Computed values

- Cr2YO6 [P-31m], (11-20) surface plane, 9.8 Å slab: DFT (PBEsol) computed energy band gap 0.00 eV
- Au2Nb3 [I4/mmm]: DFT (PBEsol) N(E) within ~0.4 eV of EF 0.640 states/eV per atom
- GaZn2Y3, (110) film, ≈8 Å thick, Ga → Sn substitution at the outermost Ga sites: hybrid DFT (HSE06) E_vac − EF 3.83 eV
- Ga4Fe4Y3 [I-42m], neutral Y vacancy defect, 33-site supercell: hybrid DFT (HSE06) (remark: doubtful: the cells may differ in a second way, such as a distortion that only some of them made, so their differences needn't come from the stated change) net spin magnetisation per cell 30.7 Bohr magnetons, max. atomic spin moment ms 2.947 Bohr magnetons
- CoAgRb2Cl6 [P-3m1], (10-10) surface plane, 11.8 Å slab: DFT (PBEsol) VBM depth below vacuum 4.77 eV
- ordered CdS0.75Se0.25 [R3m], Cd-site Al (site 1 of 8), 1-in-24 replacement: DFT (r2SCAN) a 4.198 Å, unit-cell parameter c 82.14 Å, average distance from the impurity site to the 4 nearest atoms 2.305 Å, volume change per atom -0.355 %
- Y3Pt2AuZn3 [P-62m]: MACE-MPA-0 (machine-learned potential) lowest optical phonon frequency at Γ (imaginary shown as negative) 68.64 cm-1
- AgBa2O2F [R-3m]: hybrid DFT (HSE06) a 4.155 Å, unit-cell parameter c 27.50 Å, density 5.252 g cm⁻³, average nearest-neighbor distance 2.354 Å, average bond length from Ag to its 2 closest atoms 2.033 Å
- Al4CoRuSc3 [P-6]: PBEsol+DMFT computed energy band gap 0.00 eV
- Ga4AlSb5 [F222], Se substituting for Sb (site 3 of 3), 1 in 15: HISS N(E) within ~0.4 eV of EF 0.318 states/eV per atom
- InNbO4 (indium niobate) [P2/c], Nb-site La, 1-in-4 replacement: r2SCAN+D3(BJ)-ATM substitution energy E_sub 4.57 eV
- MoFr2Cl6 [Fm-3m]: DFT (PBEsol) N(E) within ~0.4 eV of EF 0.441 states/eV per atom, spin polarization near the Fermi level 99.71 %, max. atomic spin moment ms 1.419 Bohr magnetons
- ZnTi8Sb2 [C2/m]: r2SCAN+D3(BJ) (remark: doubtful: it includes the strain energy of another functional's geometry) E_f -0.29 eV atom⁻¹
- VTiO3 [R-3], O-site Cl, 1-in-24 replacement: M06-SX computed largest gap near EF 1.687 eV, computed HOMO-LUMO gap 1.687 eV, net spin magnetisation per cell 1 Bohr magnetons, max. atomic spin moment ms 2.553 Bohr magnetons
- Cu2Al5, (101) film, about 8 Å thick, with Pt for the outermost Cu: DFT (r2SCAN) E_vac − EF 4.33 eV
- InZnAuSc [F-43m], (110) surface plane, 4.7 Å slab: DFT (r2SCAN) E_vac − EF 4.17 eV
- ordered W0.5Mo0.5Pt2 [P4/mmm], (110) surface plane, 5.8 Å slab: SCAN+rVV10 (remark: doubtful: it includes the strain energy of another functional's geometry) surface energy 3.13 J/m^2
- YI3, neutral I vacancy (2-fold site) in a sheet, 32-atom cell: HISS computed largest gap near EF 2.076 eV, net spin magnetisation per cell 1 Bohr magnetons, max. atomic spin moment ms 0.208 Bohr magnetons
- FeIn2O4 [I41/amd], neutral In-on-Fe antisite, 28-atom cell: HISS net spin magnetisation per cell 11.92 Bohr magnetons, max. atomic spin moment ms 3.548 Bohr magnetons
- Au2BaGeTe4 [I222], (010) surface plane, 4.0 Å slab: hybrid DFT (HSE06) VBM depth below vacuum 5.73 eV
- cubic perovskite cesium manganese chloride, neutral Mn vacancy defect, 40-site supercell: revPBE0 computed largest gap near EF 3.119 eV, net spin magnetisation per cell 3 Bohr magnetons, max. atomic spin moment ms 4.511 Bohr magnetons
- Cu3As2O8 [P-1]: DFT (PBEsol) (remark: not the ground state; doubtful: the moment doesn't fit the electron count, so bands are partly filled on this k-mesh) N(E) within ~0.4 eV of EF 0.268 states/eV per atom, spin polarization near the Fermi level 12.24 %, max. atomic spin moment ms 0.538 Bohr magnetons
- GaPt4Ca2Si3 [P-4m2], neutral interstitial H, 40-site supercell: DFT (r2SCAN) largest displacement of a host atom 0.173 Å
- RbLiCl2 [P4/nmm]: r2SCAN+rVV10+SOC E_f -2.21 eV atom⁻¹